Simulation summary

| Compound | System | Method | Remark | A_iso(¹³⁹La) [MHz] | Anisotropic ¹³⁹La hyperfine coupling constant b (A∥ = a + 2b) [MHz] |
|---|---|---|---|---|---|
| hexagonal lanthanum sesquioxide | (Hf(La)–Va(La)) defect complex, charge -1, spin 1/2, about C1 symmetry, nucleus: La with 7 O at 2.32 to 2.89 Å, 2.65 Å from the atom with the most spin | r2SCAN on HSE06 geometries | this charge is never the stable one; not fully relaxed; the isotropic part lacks core polarization | -10.9 | 1.30 |